trigonal EuBe<sub>2</sub>As<sub>2</sub> (P-3m1, no. 164) (face: (0 0 1)) was studied in PET-OMat, on slabs that it relaxed and DFT didn't, where its weighted surface energy of the Wulff shape (slabs relaxed by MLIP only) equals 0.39 J/m^2, its percentage of total facet area on the dominant form of the equilibrium habit, from slabs relaxed by a machine-learned force field (MLFF) alone equals 88 %, its flatness of the equilibrium crystal shape from slabs relaxed only with a machine-learned interatomic potential equals 1, its elongation of the equilibrium crystal shape from slabs relaxed only with a machine-learning interatomic potential equals 1.12, its Wulff particle sphericity Ψ (slabs relaxed by MLFF only) equals 0.84 and its relative area of {001} on the equilibrium crystal shape (ECS), from slabs optimised with an ML interatomic potential alone equals 12 %.
Within HSE06, hexagonal AuScSe<sub>2</sub> (P6<sub>3</sub>/mmc, no. 194) is found to have a calculated E<sub>g</sub> of 1.54 eV.
tetragonal Zr<sub>2</sub>CoAg<sub>2</sub> (I4/mmm, no. 139) was studied in r²SCAN, where its formation energy from the elements equals -0.14 eV per atom.
Within r²SCAN, Sr2Ir3Ga (R-3m) is found to have a magnetic moment per atom of 0.00 μB/atom.